Within r2SCAN+rVV10, NbAlB4 [P6/mmm] is found to have a density of 5.11 g/cm³, an energy above competing phases of 18 meV/atom, a cohesive energy of 6.38 eV/atom and a states at Fermi level of 0.12 per eV per atom. ytterbium gallium garnet (Ga$_{5}$Yb$_{3}$O$_{12}$) was studied in HSE06+D3, where its computed least direct gap equals 4.95 eV, its computed band gap with spin-orbit coupling equals 4.71 eV, its density equals 7.93 g/cm³ and its energy above competing phases equals -37 meV/atom. Sb3PSe6 [P21/m] was studied in HSE06+D3, where its volume equals 25.6 Å³ per atom. Sn$_{4}$Fe [No. 67] was studied in r²SCAN, where its largest atomic moment equals 2.74 μB, its magnetisation equals 0.00 T, its size of the spin polarisation at Fermi level equals 0.00 % and its lead of parallel spins over the best other order equals -31 meV per magnetic atom. PtFe$_{4}$ (001) [No. 87] was studied in r²SCAN, where its surface energy equals 2.37 J/m². Within r2SCAN+D4, TaSe$_{5}$ (041) [No. 63] is found to have a surface energy of 0.07 J/m². Pr2Ti2O7 [P21] was studied in HSE06 (remark: 4f levels left out), where its computed band gap equals 4.60 eV. LaYO$_{4}$ [No. 8] was studied in r2SCAN+rVV10, where its magnetic moment equals 0.00 μB per atom. BiAl2Se4 [P4/nnc] was studied in r2SCANh, where its magnetic moment equals 0.00 μB per atom. Be$_{2}$SrN$_{2}$ [No. 140] was studied in HSE06 with spin-orbit coupling where it matters, at 300 K, where its density-of-states mass of the holes in HSE06 equals 6.15 mₑ. Within r²SCAN, Co$_{5}$Fe [No. 123] is found to have a magnetic moment of 2.06 μB per atom. The (001) surface of Y2Zn3 [Immm] was studied in r²SCAN, where its surface energy equals 1.25 J/m². Al$_{2}$Ni$_{6}$Zr$_{3}$ [No. 229] was studied in r²SCAN, where its volume equals 14.2 Å³ per atom. Within a calculation of Ce³⁺'s light (r2SCAN+U ΔSCF and a learned potential's force constants), Sr$_{4}$LiSi$_{4}$N$_{8}$F [No. 104] is found to have a width of each of Ce³⁺'s two emission bands at 300 K of 321 meV. GaTi$_{3}$C (011) [No. 63] was studied in PBEsol, where its surface energy equals 2.22 J/m². GeSeS [P21/c] was studied in r2SCAN+D4, where its volume equals 26.1 Å³ per atom. Al$_{4}$ZnNi$_{2}$Zr [No. 139] was studied in r²SCAN, where its formation energy equals -0.57 eV per atom. A $\mathrm{Co_{i}}$ center in Al$_{2}$V$_{5}$C$_{3}$ [No. 166] was studied in r²SCAN, where its binding energy of one added Co atom equals -2.38 eV, its volume that one added Co atom takes up equals 10.4 Å³ and its change of the cell's net moment with one Co atom added equals 0.00 μB. Within r²SCAN, a dilute Cu solute in Zr7N8 [P-1] is found to have a heat of solution of Cu of 1.41 eV, a heat of solution of Cu at saturation of 1.41 eV, a change of volume by one atom of Cu of 1.2 Å³ and an excess of the heat at saturation over that from the element of 0.00 eV. Sr2Bi2Se5 [P-3m1] was studied in HSE06, where its computed least direct gap equals 1.24 eV. Within HSE06 with spin-orbit coupling where it matters, at 300 K, SnMgO$_{3}$ [No. 161] is found to have a density-of-states mass of the electrons in HSE06 of 0.32 mₑ. Within r2SCAN+U, Mn$_{3}$Mg$_{2}$O$_{8}$ [No. 186] is found to have a volume of 10.2 Å³ per atom. Within r2SCAN+rVV10, Ag$_{2}$KSbS$_{4}$ (001) [No. 121] is found to have a surface energy of 0.31 J/m². SrBa$_{3}$O$_{4}$ [No. 221] was studied in r2SCAN0, where its volume equals 20.1 Å³ per atom. Within r²SCAN, Cu$_{2}$GeTe$_{2}$Se [No. 36] is found to have a density of 5.91 g/cm³, an energy above competing phases of 46 meV/atom and a cohesive energy of 3.27 eV/atom. Within r²SCAN, Ga$_{12}$BaO$_{19}$ (10$\bar{1}$0) [No. 186] is found to have a surface energy of 1.67 J/m². A $\mathrm{Vac_{O}}^{0}$ center in perovskite ScGdO$_{3}$ was studied in r²SCAN, where its change of the net moment by a vacancy equals 0.00 μB. Nb$_{2}$Ti$_{5}$O$_{14}$ [No. 65] was studied in r²SCAN, where its shear modulus equals 107 GPa and its Young's modulus equals 278 GPa. Within an optimally tuned hybrid with spin-orbit coupling, beta-GeSe2 [P21/c] is found to have a computed band gap of 2.96 eV. Experimentally, GeSe2 (P21/c) has a band gap of 2.5 eV (crystalline). Within r²SCAN, SnCdAg$_{2}$SeS$_{3}$ (101) [No. 7] is found to have a surface energy of 0.35 J/m². The (10-13) surface of TaRhGa [P63/mmc] was studied in r²SCAN, where its work function equals 4.40 eV. Within r²SCAN, Mg$_{2}$SiO$_{4}$ [No. 36] is found to have a computed band gap of 5.75 eV. Measurements on Mg2SiO4 (forsterite, Pnma) find a band gap of 8.7 eV (300 K, normal-incidence specular reflectance).